Simulation summary

LDA on r2SCAN+rVV10 geometries predicts that an isolated slab with 5 metal-atom layers built from bulk P21/c ZrO₂ in the (1̄11) orientation (surface loading of 3 HCl for every 44 Å² of each face) (remark: not checked against measurements; sensitive to the arrangement of H) has a magnitude of the difference between its faces' vacuum levels of 0.00 eV.

r2SCAN+rVV10 gives a t-Hf₀.₅Zr₀.₅O₂ (100) slab in vacuum (P42/nmc, 8 cation layers) (cations ordered in alternating Hf and Zr planes, 3 H₂O added to each face of the 37 Å² surface cell, Miller indices for a 3.6 × 3.6 × 5.2 Å cell) (remark: not checked against measurements; it may have no barrier to the lower form; some molecules are loosely bound and turn easily; sensitive to the arrangement of H; only metastable) a magnitude of the difference between its faces' vacuum levels of 0.01 eV.

LDA on r2SCAN+rVV10 geometries gives an isolated slab with 8 metal-atom layers built from bulk P21/c HfO₂ in the (011) orientation (surface loading of 1 HCl for every 37 Å² of each face) (remark: not checked against measurements; sensitive to the arrangement of H) a magnitude of the difference between its faces' vacuum levels of 0.00 eV.